Compound & Case & Method & Remark & Result \\
\hline
non-crystalline In–Ga–Zn oxide with [In]:[Ga]:[Zn] = 1:3:2 & Ga atom (bonded to 4 O; 3.24 Å from the defect) at an O vacancy (charge 0; the missing O was bonded to 2 Ga and 1 Zn; nearest metals Ga at 1.7 Å, Ga at 1.7 Å, Zn at 2.8 Å, Ga at 3.2 Å and Ga at 3.3 Å) & DFT (r2SCAN) & such values missed their lab check; a learned potential made the glass & nuclear quadrupole coupling constant C_Q of ⁷¹Ga 19.4 MHz; asymmetry η$_Q$ of the quadrupole coupling tensor 0.71 \\
uncovered (111) face of copper & surface Cu atom (bonded to 9 Cu, and to Zn of the adsorbate; 0.1 Å above the adsorbate-free surface's top heavy atom; one of 2 alike) beside intact adsorbed ZnEt2, areal coverage of 0.67 per square nanometer & r2SCAN+rVV10 & at best metastable, as a reacted form is lower & length of the shortest copper–copper bond 2.52 Å; longest Cu–Cu bond length 2.59 Å; substrate–adsorbate bond distance d(Cu–Zn) 2.47 Å \\
Si2N2O & recoiling N atom, sinoite structure, axes c < b < a, bonded to 3 Si, 200-atom cell at 0 K, kicked about 3° off the line of one of its bonds, towards that neighbour, 3° from pointing at a bonded neighbour, 167° from the c axis, on a line that passes 0.1 Å from the Si atom 1.7 Å ahead, one trajectory after a recoil of 74 eV & r2SCAN molecular dynamics & - & potential energy increase ΔU with respect to the ideal lattice after 291.66 fs 30.16 eV; potential energy increase ΔU with respect to the ideal lattice after 437.78 fs 23.05 eV \\
Ga-Zn-O in the amorphous phase (Ga:Zn at. ratio 2:1) & O atom (bonded to 1 Ga and 2 Zn; 3.23 Å from the defect) at an O vacancy holding one H (charge +1; as H on metal; the missing O was bonded to 3 Ga; nearest metals Ga at 1.8 Å, Ga at 1.9 Å, Ga at 2.9 Å, Ga at 3.5 Å and Zn at 3.5 Å) & HSE06 on r2SCAN geometries & such values missed their lab check; a learned potential made the glass & ¹⁷O quadrupolar coupling constant C_Q 5.29 MHz \\